First-principles data

DFT (LDA) run on HgCd2S2Se (Cmc21) (remark: doubtful: it includes the strain energy of another functional's geometry) finished: ΔEf = -0.49 eV/atom
TM run on Sc4CuAu3Ga4 (Pm) (remark: doubtful: it includes the strain energy of another functional's geometry) finished: ΔEf = -0.68 eV/atom
rSCAN run on AlCuSTe (Cc) (remark: doubtful: it includes the strain energy of another functional's geometry) finished: ΔEf = -0.67 eV/atom
PET-MAD-S 1.6 (machine-learned potential) run on SnW4V (Amm2) finished: ΔEf = 0.27 eV/atom
MACE-MPA-0 (machine-learned potential) run on Cu5Ni (C2/m) finished: ΔEf = 0.00 eV/atom
DFT-r2SCAN run on Ga4Mn5V (P4/mmm) (remark: doubtful: it includes the strain energy of another functional's geometry) finished: ΔEf = -0.11 eV/atom
PET-MAD-S 1.6 (machine-learned potential) run on ordered Ta0.2Nb0.8 (I4/m) finished: ΔEf = 0.00 eV/atom
DFT-HSE06 run on stannite Zn2CuGaSe4 (I-42m) finished: ΔEf = -0.75 eV/atom
DFT-PBEsol run on AlCuSc2 (P4/mmm) finished: ΔEf = -0.37 eV/atom
r²SCAN+rVV10 run on Ni2YLaGe4 (Amm2) (remark: doubtful: it includes the strain energy of another functional's geometry) finished: ΔEf = -0.80 eV/atom
MS-PBEl run on Cu6Pt (R-3m) (remark: doubtful: it includes the strain energy of another functional's geometry) finished: ΔEf = -0.04 eV/atom
DFT-HSE06 run on ZnHf2C (R-3m) (remark: doubtful: it includes the strain energy of another functional's geometry) finished: ΔEf = -0.64 eV/atom
DFT-r2SCAN run on V2Sr2O7 (C2/m) finished: ΔEf = -3.01 eV/atom
r²SCAN+SOC run on GaIr2CaSi (P4/nmm) finished: ΔEf = -0.87 eV/atom
DFT-HSE06 run on SnCa6SiO2 (Fm-3m) finished: ΔEf = -1.59 eV/atom
DFT-HSE06 run on Co2Fe6N (I4/mmm) (remark: doubtful: it includes the strain energy of another functional's geometry) finished: ΔEf = -0.17 eV/atom